DFT results

We ran RPBE//rev-vdW-DF2 on the reaction SiH3Cl* → SiH2Cl* + H* on Co/Si-terminated CoSi(100) precovered with 8.5 Cl per nm² (1.17 nm² cell) (remark: the surface itself rearranges; the layer rearranges into a higher form than its reference, and a lower one may exist) and found that its E_TS − E(separately adsorbed products) is 0.56 eV.